Al₂Mg₃Se₆ in R3̄m, #166 / r2SCAN+rVV10 / shear elastic modulus: 24 GPa / Young's modulus (Y): 61 GPa
BRh₃Zr in Pm3̄m, #221 / DFT (r2SCAN) / B0: 236 GPa
ScW(PO4)3 in R-3 / hybrid DFT (HSE06) / calculated bandgap energy: 3.85 eV
BeCu₂SnTe₄ in I4̄, #82, (100) slab, slab: large / the study of adsorption in HSE06+D4 (starting from r2SCAN's structures) / ΔE_ads(CO) at the HSE06-D4 level: -0.72 eV
Al₂MnSi in P6₃/mmc, #194, (112̄0) slab / DFT (r2SCAN) / E_vac − EF: 4.44 eV
NiPd3S4 in P42/m, (352) surface, no spin / DFT (r2SCAN) (remark: may be polar) / surface formation energy: 1.00 J/m^2
BaO₁₃Ti₆ in P1̄, #2, Sc substitutional on Ba / the study of a defect in HSE06 (with r2SCAN's lattice and size correction) / donor ionisation energy EC − ED calculated with HSE06: 0.73 eV / deepest defect transition level measured from the nearer of the VBM and CBM (HSE06): 0.73 eV
ordered Hg₀.₅Cd₀.₅O in C2/m, #12, (111̄) slab / r2SCAN+rVV10 / surface formation energy: 0.63 J/m^2
Nb₅W₂ in R3̄m, #166 / DFT (r2SCAN) / formation energy per atom: -0.03 eV/atom
CaFe₃O₅ in Cmcm, #63 / DFT (r2SCAN) / density: 5.06 g/cm3 / decomposition energy ΔEd (compound minus competing phases): 21 meV per atom / E_coh per atom: 5.35 eV/atom
L12 InPt₃, (111) slab / RPBE / energy of hydrogen adsorption with the revised Perdew–Burke–Ernzerhof (RPBE) functional: -0.47 eV / DFT-RPBE OH adsorption energy: 0.79 eV / H adsorption energy minus OH adsorption energy (RPBE): -1.26 eV
Ac2InTe in Cmcm / r2SCAN+rVV10 / formation energy per atom: -1.21 eV/atom
MoN₂Zr in R3̄m, #166 / DFT (r2SCAN) / magnetic moment per atom: 0.00 μB/atom
Ta4MoFe in Cmmm, (001) surface / DFT (r2SCAN) / surface formation energy: 2.85 J/m^2
MgNi₂O₄ in I4₁/amd, #141 / r2SCAN+U / mean atomic volume: 10.0 Å³ per atom
B₃Mo₅ in I4/mcm, #140, (105) slab / DFT (r2SCAN) / surface formation energy: 3.33 J/m^2
K₂MnS₂ in Ibam, #72 / r2SCAN+rVV10 / elongation ratio of the Wulff shape: 1.57 / equilibrium morphology flatness: 1.197 / area fraction of the dominant facet family in the Wulff shape: 31 % / area-weighted mean surface energy from the Wulff construction: 0.43 J/m^2 / formation energy E_f of 5 nm NPs: -1.256 eV/atom / sphericity Ψ of the equilibrium particle shape: 0.90
ordered Ge₀.₅Si₀.₅S₂ in I4̄, #82, Al substitutional on Si / the study of a defect (r2SCAN, against HSE06's band edges, with one trapped carrier's self-interaction removed) / defect formation energy for a midgap Fermi level, minimized over the allowed atomic chemical potentials: 0.32 eV
C₃Cu₂S₃ in P1̄, #2 / DFT (r2SCAN) / mean atomic volume: 14.7 Å³ per atom
Co₂HfSi₂ in I4/mmm, #139 / DFT (r2SCAN) / mean atomic volume: 13.0 Å³ per atom
C₅Hf₄Nb in I4/mmm, #139 / DFT (r2SCAN) / formation energy per atom: -1.00 eV/atom
AsSbSe₃ in Pnma, #62, (102) slab / DFT (r2SCAN) / surface formation energy: 0.11 J/m^2
AlFe₂Tb in P3̄m1, #164 / DFT (r2SCAN) / average energy of a set of vacancies: 1.61 eV
CHf₅N₄ in R3̄m, #166, interstitial C / DFT (r2SCAN) (remark: with one N atom pushed out of its site) / binding energy of an extra carbon atom to the host lattice: -3.77 eV / V(host + one C atom) − V(host): 11.7 Å3